First-principles data

- CuGa in P-6m2: r²SCAN+rVV10 cell volume per atom 13.4 Å^3/atom